r2SCAN+U gives BaFeSi4O10 (space group P2_12_12) a Fe magnetic moment of 3.39 μ_B.

hybrid DFT (HSE06) predicts that LiMg2OsH7 (space group P6_3/mmc) has a theoretical smallest direct band-gap energy Eg,dir of 4.58 eV, a theoretical band-gap energy (incl. SOC) of 4.44 eV and a theoretical Eg^dir (with SOC) of 4.44 eV.

DFT (r2SCAN) predicts that PtAu2Ga2Sn2 (space group C2/m) has an unscreened Drude plasma frequency ħω_p of 6.16 eV, a minimum unscreened ħω_p over polarizations of 4.71 eV, a lowest plasmon excitation energy of 12.30 eV, a Q_LSP (−ε′/ε″) at 633 nm of 0.53, an opaque-surface solar absorptance α_sol of 29 % and a visible light transmission (VLT) through a 10 nm film of 20 %.

DFT (r2SCAN) predicts that Mg8PtGe2 (space group C2/m) has a C44 of 35.1 GPa, a C55 of 17.2 GPa, a C66 of 24.8 GPa, a C15 of -12.2 GPa, a C25 of -1.3 GPa and a C35 of 4.7 GPa.

DFT (r2SCAN) predicts that ordered YGa0.5Al0.5 (space group P2_1/m) has a C11 of 136 GPa, a C12 of 35.3 GPa, a C13 of 41.0 GPa, a C22 of 118 GPa, a C23 of 52.0 GPa and a C33 of 105 GPa.

DFT (r2SCAN) gives AgAuNb2S4 (space group P-3m1) an interband ε2 at 0.5 eV of 0.00, an interband ε2 at 0.75 eV of 1.7, an interband ε2 at 1 eV of 8.8, an interband ε2 at 1.25 eV of 10, an interband ε2 at 1.5 eV of 10 and an interband ε2 at 2 eV of 13.

r2SCAN+rVV10 gives KSr2SbBr8 (space group P2/m) a mh* (5° from c*) of 0.82 mₑ, a hole mass 5° off the a-axis of 1.8 mₑ and a hole effective mass along b of 9.8 mₑ.

DFT (r2SCAN) predicts that Ni2Cu5Zn5 (space group C2/m) has a L* of 86, an a* value of -2, a b* of 9 and a C* of 9.

DFT (r2SCAN) predicts that ZrNi3Zn9 (space group C2/m) has a formation enthalpy of -0.26 eV per atom.

r2SCAN+rVV10 gives Tl3La2CeTe6 (space group C2/m) a formation enthalpy of -1.29 eV per atom.

DFT (r2SCAN) gives Ta3WMo2 (space group P4/mmm) a ρλ figure of merit along the worst transport axis of 8.88 ×10⁻¹⁶ Ω m².

DFT (r2SCAN) predicts that PdAuAl (space group P-62m) has a N(EF) with SOC of 0.18 per eV per atom.